Simulation summary

the palladium platinum nickel silicide PdPtNi2Si4 [Pm] was studied in DFT (r2SCAN), where its lattice constant a equals 5.375 Å, its lattice constant b equals 3.442 Å, its lattice constant c equals 5.845 Å, its density equals 8.158 g/cm³, its mean distance to the nearest neighbour equals 2.343 Å and its β of the conventional cell equals 90.05 °.

As measured, GeO2 (rutile, P42/mnm) has a band gap of 4.68 eV. germanium(IV) oxide [I4_1/amd] was studied in GW (G0W0 from PBE), where its calculated band gap equals 5.0 eV.